DFT results

Within HSE06, Ba₃ZrO₅ (space group Immm, No. 71) is found to have a calculated direct gap E_g^dir of 4.19 eV, a density ρ of 5.99 g cm⁻³ and an energy relative to the most stable decomposition products of 58 meV atom⁻¹. Within r2SCAN+U+rVV10, LiNbO3-type FeScO3 (space group R3c) is found to have an atomic volume of 11 Å³/atom. Mn₃Ti₃O₈ (space group P4₃2₁2, No. 96) was studied in r2SCAN+U, where its atomic volume equals 12 Å³/atom. Within r2SCAN, Tl₂OsBr₆ (space group I4/m, No. 87) is found to have a ΔH_f of -0.6 eV per atom. Within HSE06, Cd₃In₂S₆ (space group P3m1, No. 156) is found to have a calculated band-gap energy of 1.5 eV. HfNbC₂ (space group R3̄m, No. 166) was studied in r2SCAN, where its net magnetization equals 0.0 μB per atom. Within PBE, Eu₂MgZn (space group Fm3̄m, No. 225) is found to have a shear elastic modulus of 19 GPa and an elastic modulus of 47 GPa. Li₄Ni₃F₁₂ (space group R3̄, No. 148) was studied in r2SCAN (remark: the magnetic order is undecided), where its net magnetization equals 0.2 μB per atom. Within r2SCAN+rVV10, MoI3 (space group R-3) is found to have a highest magnetic moment on any atom of 2.30 μB, a magnetization of 0.00 T and an energy by which FM order is favored over the best competing order of -9 meV per magnetic atom. Within HSEsol, rock-salt stannous sulfide is found to have a ΔH_f of -0.4 eV per atom. When SnS (Pnma) is measured, the formation enthalpy is -100 kJ/mol (298 K). K₂PbMnSe₄ (space group I4̄2m, No. 121) was studied in r2SCAN, where its net magnetization equals 0.0 μB per atom. PrNi₂Ge₂ (space group I4/mmm, No. 139) was studied in PBE, where its density ρ equals 7.77 g cm⁻³, its energy relative to the most stable decomposition products equals -57 meV atom⁻¹ and its electronic DOS g(E_F) equals 0.74 per eV per atom.